Simulation summary

| formula | space group | case | method | remark | result | measured |
|---|---|---|---|---|---|---|
| wurtzite-type Al₀.₇₅Sc₀.₂₅N with gallium substituted on 8.33% of the cation sites | - | film orientation (0001), -2% biaxial strain, Al₃₂Sc₁₂Ga₄N₄₈ simulation cell, one quasi-random structure | r2SCAN+rVV10 | - | cell volume divided by the number of cation sites 22.13 Å^3; c/a 1.621; mean wurtzite internal parameter u 0.3810; mean in-plane stress (tensile positive) -7.5 GPa | - |
| reaction SiOCH(CH3)2* → CH3CH(CH3)O* + Si* on Si-terminated C54-TiSi2(111) | - | - | harmonic transition-state theory on rev-vdW-DF2 | this method missed its lab check on barriers | log10 k_fwd (s⁻¹) at 200 °C 3.3; log10 k_fwd (s⁻¹) at 300 °C 4.8; log10 k_fwd (s⁻¹) at 400 °C 6.0 | - |
| NiAs-type PdTe | - | - | PBEsol | - | lattice parameter a 4.158 Å; unit-cell parameter c 5.616 Å | a = 4.135, c = 5.674 Å (NiAs type) |
| Hf atom occupying an Ta site in amorphous Ta₂N | - | average over sites | r2SCAN | a learned potential made the glass | Bader partial charge of hafnium 1.57 e; atomic volume of Hf from Bader analysis 13.0 Å^3; magnetic moment of Hf 0.0 μ_B; dNN of Hf 2.13 Å | - |
| NiAl | Pm3̄m, cubic | Ar bound to the Ni vacancy, Ar coordinated by 8 Al and 6 Ni | r2SCAN | rough, from a coarse k-mesh | defect relaxation volume 15.6 Å^3 | - |
| initially clean Si(100)-p(2×2) (asymmetric dimers) with 0.8 HF/nm² added | - | recoil ejection of SiF from the surface, single trajectory, recoil energy 8.317 eV, whole SiF group kicked along the outward surface normal, 3 Si–Si bonds to the surface, group's Si atom 1.49 Å below the topmost atom, 1.18 nm² cell, 0 K | r2SCAN molecular dynamics | - | mag. moment on the SiF (atomic spheres, 8.8 fs) 0.00 μ_B; mag. moment on the SiF (atomic spheres, 19.3 fs) 0.00 μ_B; mag. moment on the SiF (atomic spheres, 31.3 fs) 0.00 μ_B; mag. moment on the SiF (atomic spheres, 44.8 fs) 0.00 μ_B; mag. moment on the SiF (atomic spheres, 61.3 fs) 0.00 μ_B; mag. moment on the SiF (atomic spheres, 80.8 fs) 0.00 μ_B | - |
| 3C-SiC | F-43m | B migration by the vacancy mechanism, path: the lowest for long-range travel, on C's site, paired with a vacancy of C, charge +1 | r2SCAN | not checked against measurements | migration barrier 5.57 eV; migration volume ΔVm = ∂Em/∂P 3.1 Å^3; strain derivative of the migration barrier for biaxial strain in the (001) plane (tensile positive), minimum over orientations -246 meV/%; maximum ∂Em/∂ε_biax over orientations, (001) plane, tensile strain positive 299 meV/%; minimum strain derivative of the migration barrier over orientations, uniaxial stress along [110] (tensile strain positive) -198 meV/%; (∂Em/∂ε)_max over orientations, uniaxial stress along [110], tension positive 176 meV/% | - |
| single gas-phase pair of neutral S and Xe atoms | - | lowest state found, referenced to the free atoms | scalar-relativistic PBE0 | not checked against measurements | two-body interaction energy at 0.25 Å separation 8997.4 eV; two-body interaction energy at 0.3 Å separation 5998.4 eV; two-body interaction energy at 0.35 Å separation 4064.2 eV; two-body interaction energy at 0.4 Å separation 2851.9 eV; two-body interaction energy at 0.45 Å separation 2074.6 eV; two-body interaction energy at 0.5 Å separation 1559.0 eV | - |
| AlN | - | calcium substituting for aluminum (Ca_Al), most stable configuration of each charge state | HSE06 | not checked against measurements | change in defect formation energy at -1.5% volumetric strain under hydrostatic deformation, charge state 0 244 meV; change in defect formation energy at +1.5% volumetric strain under hydrostatic deformation, charge state 0 -240 meV; formation energy at -2% (001) biaxial strain relative to the unstrained crystal, q = 0 522 meV; formation energy at +2% (001) biaxial strain relative to the unstrained crystal, q = 0 -562 meV; E_form(ε = -1%) − E_form(ε = 0), uniaxial σ ∥ [100], q = 0, lowest-energy orientation 93 meV; E_form(ε = +1%) − E_form(ε = 0), uniaxial σ ∥ [100], q = 0, lowest-energy orientation -102 meV | - |
| gas-phase reaction Al(iPr)3 → Al(iPr)2 + iPr | - | - | ωB97M-V//PBE0-D3(BJ) | not checked against measurements | bond dissociation enthalpy (BDE) at 298 K 304.0 kJ mol⁻¹; G(products) − G(reactants) at 298 K and 1 bar 248 kJ mol⁻¹; G(products) − G(reactants) at 500 K and 1 bar 208 kJ mol⁻¹; G(products) − G(reactants) at 700 K and 1 bar 169 kJ mol⁻¹ | - |
| Ru(cymene)(chd) adsorbed on Ru(10-15) | - | chd: 1,3-cyclohexadiene, cymene: p-cymene | detailed balance with unit sticking on optB88-vdW//rev-vdW-DF2 | the same calculation in rev-vdW-DF2 missed its lab check on binding energies | base-10 logarithm of the desorption rate constant in s⁻¹ at 200 °C -40.3; base-10 logarithm of the desorption rate constant in s⁻¹ at 300 °C -29.9; base-10 logarithm of the desorption rate constant in s⁻¹ at 400 °C -22.6 | - |
| ZnO (P63mc) with F on 2.78% of the O sites (1.2×10²¹ cm⁻³) | - | periodic array of neutral dopants, at the undoped r2SCAN lattice, no spin-orbit coupling | LAK on r2SCAN geometries | the same calculation in HSE06 missed its lab check | Burstein–Moss shift ΔEBM (undoped host, rigid bands, same electron concentration) 1.319 eV; optical effective mass m*_opt from rigidly filling the undoped host's conduction band with as many electrons 0.469 mₑ; unscreened plasma frequency ħω_p (rigid-band model of the undoped host, same electron density) 1.86 eV | - |
| amorphous indium gallium zinc oxide with an atomic ratio of In:Ga:Zn = 2:1:1 | - | In atom (neighbours O at 2.11, 2.15, 2.17, 2.23, 2.36 and 2.47 Å; nearest metal Ga at 3.12 Å), no defects, quench #3 | HSE06 ΔSCF on r2SCAN geometries | not checked against measurements; a learned potential made the glass | core-electron binding energy shift ΔCEBE of In 3d from the In mean in the defect-free film 0.22 eV | - |
| bare monoclinic HfO2(-111) | - | recoil ejection of O from the surface, kick 25° from the outward normal at a random open azimuth to the O atom, which has 2 O-Hf bonds to the surface and is outermost, 1.31 nm² cell at 0 K, one trajectory after a recoil of 11.14 eV | r2SCAN molecular dynamics | - | kinetic energy of O along the surface normal at t = 5.62 fs 7.12 eV; kinetic energy of O along the surface normal at t = 11.32 fs 4.42 eV; kinetic energy of O along the surface normal at t = 20.02 fs 2.45 eV; kinetic energy of O along the surface normal at t = 28.97 fs 1.87 eV; kinetic energy of O along the surface normal at t = 40.68 fs 1.43 eV; kinetic energy of O along the surface normal at t = 53.57 fs 1.17 eV | - |
| a vacancy of Ru in amorphous Ru50Zr50 | - | mean over sites | r2SCAN | not checked against measurements; a learned potential made the glass; sites were chosen for an easy hop of the host's atom | formation energy referenced to bulk Ru 0.97 eV | - |
| gaseous In(CH2SiMe3)Cl2⁻ | - | doublet, anion of: dichloro(trimethylsilylmethyl)indium | ωB97X-D3(BJ) | - | Hirshfeld spin density on each chlorine atom 0.07 | - |